formula; space group; functional; remark; calculated onset energy in excess of the band gap Eg [eV]; direct-transition absorption onset at α = 10 × 10⁴ cm⁻¹ [eV]; direct optical absorption coefficient α at λ = 589 nm [per μm]; ideal solar cell efficiency for a 0.5 μm thick absorber with direct absorption only [%]
orthorhombic BiCa2SbZn; Pmmn, orthorhombic; r2SCAN shifted to the HSE06 gap+SOC; -; 0.17; 1.58; 35; 1.4
monoclinic As6BaPt4; C2/c, monoclinic; r2SCAN shifted to the HSE06 gap; -; 0.30; 1.48; 34; 15.3
monoclinic NiO2Se; C2, monoclinic; r2SCAN+U+rVV10 shifted to the HSE06 gap; -; 0.41; 2.58; 0.00; 10.9
Ag9BS6; P1; r2SCAN shifted to the HSE06 gap; -; 0.10; 2.48; 6.7; 29.9
trigonal Cu2GaO4Sc; P-3m1, trigonal; r2SCAN shifted to the HSE06 gap; -; 1.56; 4.14; 0.00; 0.1
monoclinic RbLiCu2(SO4)2(OH)·H2O; Cm, monoclinic; r2SCAN shifted to the HSE06 gap; -; 0.07; 0.83; 0.14; 9.1
monoclinic LiS3SbSr; P2_1/c, monoclinic; r2SCAN shifted to the HSE06 gap; -; 0.21; 3.12; 0.00; 8.6
tetragonal Ga2SnTe; I-42d, tetragonal; r2SCAN+rVV10 shifted to the HSE06 gap; -; 0.11; 1.69; 43; 21.0
Rb3Ho2TmTe6; C2/m; r2SCAN+rVV10 shifted to the HSE06 gap; 4f levels left out; 1.01; 3.03; 0.00; 3.0
tetragonal EuO6RaZr2; P4/mmm, tetragonal; r2SCAN shifted to the HSE06 gap; -; 0.03; 6.22; 0.00; 14.8
orthorhombic CuIP4S3; Cmce, orthorhombic; r2SCAN+rVV10 shifted to the HSE06 gap; -; 0.35; 3.42; 0.00; 7.6
triclinic F6HgTl; P-1, triclinic; r2SCAN+rVV10 shifted to the HSE06 gap; -; 0.06; 2.05; 17; 19.6
tetragonal Cl4Cs2I2Ta; I4/mmm, tetragonal; r2SCAN+rVV10 shifted to the HSE06 gap; -; 0.54; 1.56; 0.00; 7.0
monoclinic Au2K2Se4U; C2/m, monoclinic; r2SCAN+rVV10 shifted to the HSE06 gap; -; 0.00; 2.29; 6.4; 30.2
monoclinic LaRb2ScSe4; P2/m, monoclinic; r2SCAN+rVV10 shifted to the HSE06 gap; -; 0.42; 3.24; 0.00; 5.0
CsLa2CuTeS3; Cmcm; r2SCAN+rVV10 shifted to the HSE06 gap; -; 0.88; 3.31; 0.00; 4.0
monoclinic F5K2Na2; C2/m, monoclinic; r2SCAN shifted to the HSE06 gap; -; 0.01; 2.67; 0.00; 9.6
monoclinic S3ScTl3; P2_1/m, monoclinic; r2SCAN+rVV10 shifted to the HSE06 gap; -; 1.27; 2.58; 0.061; 5.8
rhombohedral Au3K3Sb2; R-3m, rhombohedral; r2SCAN+rVV10 shifted to the HSE06 gap; -; 0.03; 2.00; 18; 31.8
CsRbCdPb; P21/m; r2SCAN shifted to the HSE06 gap; -; 0.25; 1.49; 66; 14.2
orthorhombic S2Sr; Immm, orthorhombic; r2SCAN+rVV10 shifted to the HSE06 gap; -; 1.24; 5.19; 0.00; 3.1
tetragonal Cu2GdLaO2Te2; P4mm, tetragonal; r2SCAN shifted to the HSE06 gap; -; 0.17; 3.15; 0.00; 15.8
Sr2Pb2CuFeO6; Pmc21; r2SCAN+U shifted to the HSE06 gap; -; 0.90; 3.49; 0.00; 3.1
monoclinic BS4SbSn; P2_1, monoclinic; r2SCAN+rVV10 shifted to the HSE06 gap; -; 0.40; 2.93; 0.00; 9.0
Cs2Cu2TiSe4; P42/mcm; r2SCAN+rVV10 shifted to the HSE06 gap; -; 0.49; 3.05; 0.00; 6.7
orthorhombic AlBiSr2Te5; Cmc2_1, orthorhombic; r2SCAN+rVV10 shifted to the HSE06 gap; -; 0.26; 2.42; 1.8; 19.7
triclinic Br8NOs2; P-1, triclinic; r2SCAN+rVV10 shifted to the HSE06 gap; -; 0.05; 0.86; 28; 23.4
Ag2Hg3US6; C2/m; r2SCAN+rVV10 shifted to the HSE06 gap; -; 0.16; 1.76; 31; 28.7
tetragonal GeO6PdRu; P4_2nm, tetragonal; r2SCAN shifted to the HSE06 gap; -; 0.13; 2.10; 10; 23.3
tetragonal Se2Si; I4/mcm, tetragonal; r2SCAN+rVV10 shifted to the HSE06 gap; -; 1.21; 4.03; 0.00; 0.7
trigonal Cu2GeS4Sr; P3_221, trigonal; r2SCAN shifted to the HSE06 gap; -; 0.10; 3.03; 0.00; 11.8
hexagonal AmH9Re; P6_3/mmc, hexagonal; r2SCAN shifted to the HSE06 gap; -; 0.03; 1.83; 18; 31.8